Nb<sub>3</sub>SiC [Cmcm] was studied in r2SCAN meta-GGA, where its formation energy equals -0.71 eV/atom.
CrAlF<sub>6</sub> [R-3] (temperature: 300) was studied in HSE06 hybrid DFT (remark: without scattering by spins), where its κ<sub>L</sub> along the highest-κ<sub>L</sub> direction (BTE, HSE06, 300 K) equals 14.57 W/m·K, its HSE06-BTE average κ<sub>lat</sub> at 300 K with no isotope scattering equals 11.65 W/m·K, its a-axis lattice thermal conductivity at 300 K (BTE, HSE06) equals 10.18 W/m·K, its b-axis lattice thermal conductivity at 300 K (HSE06, phonon BTE) equals 10.18 W/m·K and its component of the lattice thermal conductivity tensor along c at 300 K (DFT-HSE06, BTE) equals 14.57 W/m·K.
RhLi<sub>2</sub> [I4/mcm] was studied in r2SCAN meta-GGA, where its D<sub>calc</sub> equals 3.97 g cm⁻³, its decomposition energy (negative if stable) equals 100 meV/atom, its cohesive energy per atom equals 2.92 eV/atom and its total density of states (TDOS) at E<sub>F</sub> equals 0.25 per eV per atom.
CoTlAsO<sub>4</sub> [P2<sub>1</sub>] (temperature: 300) was studied in r2SCAN+U (remark: without scattering by spins), where its lattice thermal conductivity along the most conductive direction at 300 K (BTE, r2SCAN+U) equals 0.79 W/m·K, its directionally averaged isotopically pure lattice thermal conductivity κ<sub>lat</sub> at 300 K from the Boltzmann transport equation with r²SCAN+U equals 0.65 W/m·K, its κ<sub>L</sub> along a at 300 K (BTE, r2SCAN+U) equals 0.53 W/m·K, its lattice contribution to the thermal conductivity along b at 300 K (Peierls–Boltzmann equation, r2SCAN with a Hubbard U correction) equals 0.79 W/m·K and its lattice thermal conductivity along the c axis at 300 K (BTE, r2SCAN+U) equals 0.63 W/m·K.
Within r2SCAN+U, AlMnTlO<sub>5</sub> [Pbam] is found to have a cell volume per atom of 10.6 Å³ per atom.
Within r2SCAN meta-GGA, BiInNaSb<sub>3</sub> [Pnma] is found to have an incompressibility of 21 GPa.
Within r2SCAN meta-GGA, Cu<sub>2</sub>DyP<sub>2</sub> [P-3m1] (remark: 4f moments left out) is found to have a net magnetization of 0.00 μ_B/atom.
Within r2SCAN+rVV10, the (100) surface of Sr8BiSb3Se2 [C2] (another cut) is found to have a surface formation energy of 0.66 J/m2.
Within r2SCAN meta-GGA, Hf31C16N16 [R3m] is found to have an incompressibility of 255 GPa.
SnCa<sub>4</sub>O<sub>5</sub> [I4] was studied in r2SCAN+rVV10, where its modulus of rigidity (G) equals 59 GPa and its Young's modulus (Y) equals 149 GPa.
Within r2SCAN meta-GGA, V2AlC MAX phase [P63/mmc] is found to have a theoretical band gap E<sub>g</sub> of 0.00 eV. As measured, it has a band gap of 0 eV (MAX phase, a metal, no gap).
CaPdO3 [Cmcm] was studied in r2SCAN+rVV10, where its cell volume per atom equals 11.1 Å³ per atom.